1. S substituting for Ni at the (111) twin boundary in MnP-type NiSi, substituting on the most open Ni site, one solute atom per 1.14 nm²: r²SCAN (remark: not checked against measurements) ΔE_seg from a substitutional site in bulk NiSi (negative = attractive) -1.69 eV